1. Cl(ads) as an atomic adsorbate on Si-terminated Mo3Si(110): optB88-vdW//rev-vdW-DF2 (remark: the same calculation in rev-vdW-DF2 missed its lab check) binding energy to the surface (negative if bound) -3.31 eV, formation energy relative to HCl(g) and H2(g) -1.11 eV